Computed values

PBE0 run on marcasite-type osmium diantimonide, at the r²SCAN equilibrium geometry finished: calculated E_gap = 1.5 eV; vs observed: band gap 0.2 eV
HISS run on Pr2Te4O11 (C2/c), at the r²SCAN equilibrium geometry (remark: 4f levels left out) finished: calculated E_gap = 5.2 eV
HSE06 run on calomel (mercurous chloride) finished: calculated E_gap = 4.1 eV; vs observed: band gap 3.5 eV
HSEsol run on Ba2GdNbO6 (I4/m) finished: calculated E_gap = 4.6 eV